DFT results

Crystal, System, Theory, Remark, Result
amorphous In-Ga-Zn oxide (In:Ga:Zn = 2:1:1), "O atom (bonded to 2 In and 1 Ga at 1.96 to 2.11 Å), defect-free, quenched sample 4", r2SCAN with semicore states, "such values missed their lab check; a learned potential made the glass; the sign means little, as η is near 1", electric quadrupole coupling constant C_Q of the O-17 nucleus -3.49 MHz
amorphous phase of InGaZnO4 (3 K/ps quench), "O atom (bonded to 1 In and 3 Zn; 2.89 Å from the defect) at an O vacancy holding one H (charge -1; as H on metal; the missing O was bonded to 1 Ga and 3 Zn; nearest metals Zn at 2.0 Å, Ga at 2.0 Å, In at 2.1 Å, Zn at 2.8 Å and Ga at 2.9 Å)", LAK on r2SCAN geometries, "such values missed their lab check; a learned potential made the glass; metals trap two of the electrons, and in HSE06 such forms are almost never as stable as charge +1", electric quadrupole coupling constant C_Q of the O-17 nucleus 1.22 MHz
amorphous 2:3:1 indium-gallium-zinc oxide, "O atom (bonded to 2 In and 1 Ga at 1.84 to 2.11 Å), defect-free, melt-quenched sample 1", r2SCAN, such values missed their lab check; a learned potential made the glass, electric quadrupole coupling constant C_Q of the O-17 nucleus 5.65 MHz; quadrupolar asymmetry 0.35
amorphous In-Zn oxide (In:Zn = 1:3), "O atom (bonded to 5 Zn at 1.91 to 2.47 Å), defect-free, quenched sample 3", r2SCAN with semicore states, such values missed their lab check; a learned potential made the glass, electric quadrupole coupling constant C_Q of the O-17 nucleus -4.01 MHz
"indium gallium oxide (amorphous, 1 In per 1 Ga)", "O atom (bonded to 3 Ga at 1.83 to 2.05 Å) (the lower in coupling of 2 such), defect-free, melt-quenched sample 3", r2SCAN, such values missed their lab check; a learned potential made the glass, electric quadrupole coupling constant C_Q of the O-17 nucleus 4.75 MHz; quadrupolar asymmetry 0.37
amorphous 2:1:2 indium-gallium-zinc oxide, "O atom (bonded to 1 In, 1 Ga and 1 Zn; 2.60 Å from the defect) at an O vacancy (charge +2; the missing O was bonded to 1 In and 2 Ga; nearest metals Ga at 2.6 Å, In at 2.7 Å, Ga at 2.8 Å, Zn at 3.3 Å and Ga at 3.3 Å)", HSE06 on r2SCAN geometries, such values missed their lab check; a learned potential made the glass, electric quadrupole coupling constant C_Q of the O-17 nucleus 4.91 MHz
amorphous 3:1:1 indium-gallium-zinc oxide, "O atom (bonded to 2 In and 2 Zn at 1.96 to 2.23 Å), defect-free, melt-quenched sample 2", LAK on r2SCAN geometries, such values missed their lab check; a learned potential made the glass, electric quadrupole coupling constant C_Q of the O-17 nucleus 2.77 MHz
amorphous In-Ga oxide (In:Ga = 3:1), "O atom (bonded to 4 In; 3.94 Å from the defect) at interstitial H (charge -1; as H on metal; nearest metals In at 1.8 Å, In at 1.9 Å, Ga at 2.8 Å, Ga at 3.2 Å and In at 3.5 Å)", r2SCAN, such values missed their lab check; a learned potential made the glass; usually not the lowest form at this charge, electric quadrupole coupling constant C_Q of the O-17 nucleus 1.91 MHz; quadrupolar asymmetry 0.73
amorphous 2:2:1 indium-gallium-zinc oxide, "O atom (bonded to 3 In and 1 Ga; 3.41 Å from the defect) at interstitial H (charge -1; as H on metal; nearest metals Ga at 1.5 Å, Ga at 2.5 Å, In at 2.6 Å, In at 3.0 Å and In at 3.1 Å)", LAK on r2SCAN geometries, such values missed their lab check; a learned potential made the glass; usually not the lowest form at this charge; includes a lasting rearrangement of the glass, electric quadrupole coupling constant C_Q of the O-17 nucleus 2.62 MHz
am-Ga2O3, "O atom (bonded to 3 Ga; 3.02 Å from the defect) at interstitial H (charge -1; as H on metal; nearest metals Ga at 1.5 Å, Ga at 2.7 Å, Ga at 2.9 Å, Ga at 3.1 Å and Ga at 3.4 Å)", r2SCAN, such values missed their lab check; a learned potential made the glass; usually not the lowest form at this charge, electric quadrupole coupling constant C_Q of the O-17 nucleus 5.11 MHz; quadrupolar asymmetry 0.44
"indium gallium oxide (amorphous, 1 In per 2 Ga)", "O atom (bonded to 2 In and 2 Ga; 2.99 Å from the defect) at interstitial H (charge -1; as a hydroxyl; nearest metals In at 2.6 Å, In at 2.7 Å, Ga at 2.9 Å, Ga at 3.0 Å and Ga at 3.2 Å)", HSE06 on r2SCAN geometries, "such values missed their lab check; a learned potential made the glass; metals trap two of the electrons, and in HSE06 such forms are almost never as stable as charge +1; includes a lasting rearrangement of the glass", electric quadrupole coupling constant C_Q of the O-17 nucleus -1.12 MHz
"indium gallium oxide (amorphous, 2 In per 1 Ga)", "O atom (bonded to 3 In and 1 Ga; 3.40 Å from the defect) at interstitial H (charge +1; as a hydroxyl; nearest metals Ga at 2.5 Å, Ga at 2.6 Å, In at 2.7 Å, In at 2.8 Å and In at 2.9 Å)", r2SCAN, such values missed their lab check; a learned potential made the glass, electric quadrupole coupling constant C_Q of the O-17 nucleus -2.59 MHz; quadrupolar asymmetry 0.29
amorphous 5:1:3 indium-gallium-zinc oxide, "O atom (bonded to 1 In, 1 Ga and 2 Zn; 3.70 Å from the defect) at an O vacancy (charge 0; the missing O was bonded to 2 In and 2 Zn; nearest metals Zn at 1.7 Å, Zn at 1.8 Å, In at 2.4 Å, In at 2.7 Å and Zn at 2.7 Å)", LAK on r2SCAN geometries, such values missed their lab check; a learned potential made the glass, electric quadrupole coupling constant C_Q of the O-17 nucleus -1.38 MHz
amorphous 3:1:2 indium-gallium-zinc oxide, "O atom (neighbours Zn at 1.86 Å (which has 4 O), Zn at 1.90 Å (4 O), In at 2.07 Å (5 O); 3.94 Å from the defect) at an O vacancy holding two H (charge 0; as two H on metals; the missing O was bonded to 1 In, 1 Ga and 2 Zn; nearest metals Zn at 1.9 Å, Ga at 1.9 Å, Zn at 2.2 Å, In at 2.8 Å and Ga at 3.4 Å)", r2SCAN, such values missed their lab check; a learned potential made the glass, electric quadrupole coupling constant C_Q of the O-17 nucleus 6.03 MHz; quadrupolar asymmetry 0.11
amorphous 4:2:3 indium-gallium-zinc oxide, "O atom (bonded to 2 In and 2 Zn; 2.89 Å from the defect) at interstitial H (charge -1; as H on metal; nearest metals In at 1.8 Å, Ga at 2.3 Å, Ga at 2.7 Å, Zn at 2.8 Å and Zn at 3.0 Å)", r2SCAN, such values missed their lab check; a learned potential made the glass; usually not the lowest form at this charge, electric quadrupole coupling constant C_Q of the O-17 nucleus 2.85 MHz; quadrupolar asymmetry 0.83
amorphous 1:2:1 indium-gallium-zinc oxide, "O atom (bonded to 2 Ga and 1 Zn; 3.37 Å from the defect) at an O vacancy holding one H (charge +1; as H on metal; the missing O was bonded to 1 In and 2 Ga; nearest metals Ga at 1.9 Å, In at 2.0 Å, Ga at 2.9 Å, In at 3.1 Å and Zn at 3.3 Å)", HSE06 on r2SCAN geometries, such values missed their lab check; a learned potential made the glass; includes a lasting rearrangement of the glass, electric quadrupole coupling constant C_Q of the O-17 nucleus 5.53 MHz